Q: What does PBEsol on r2SCAN+rVV10 geometries give for a shorted capacitor of polar (Pca21) Hf0.5Zr0.5O2 (001) between W(110) electrodes (8 cation planes thick, ordered alloy, bcc W strained to fit the film, abrupt single-domain model, polarization counted from cubic fluorite, with Sr in place of all the outermost cations and 1 O removed for each outermost cation at its top interface) (remark: not checked against measurements)?
A: The change in mean electron barrier of both interfaces on polarization reversal (Pup − P_down) is 0.63 eV.